bare Nb(110), ordered monolayer of the thiol C18H38S (R-SH → RS* + ½ H2, R = octadecyl), 3.72 molecules per nm², 2 per cell / BEEF-vdW on rev-vdW-DF2 geometries (remark: this kind of calculation missed its lab check; such changes were mostly too negative) / work function shift ΔΦ on coating: -1.78 eV